## GaAlO3 (Pm-3m)
PBE results
electronic DOS in a window of about ±0.2 eV centered on the Fermi energy: 0.419 states/eV per atom

## SnSiGe2 (Cm), -1% biaxial strain in the (100) plane
PET-OMAD-S (machine-learned potential) results
E_strain: 1.821 meV per atom
⟨σ∥⟩ (tension positive): -1.201 GPa